Simulation summary

- Pt2Ni2GeTi (P4mm): DFT-LDA (remark: doubtful: the average over energy may be far from the value at the Fermi level itself, and can even change the other way) density of states within about 0.4 eV of the Fermi level 0.458 states/eV per atom
- MnIn2SnO6 (R3), H(i)^{×} defect, supercell of 40 atoms: HSE density of states within about 0.4 eV of the Fermi level 0.034 states/eV per atom, spin polarisation near the Fermi level -2.33 %, net spin moment of the cell 20 μB, largest spin moment on one atom 4.350 μB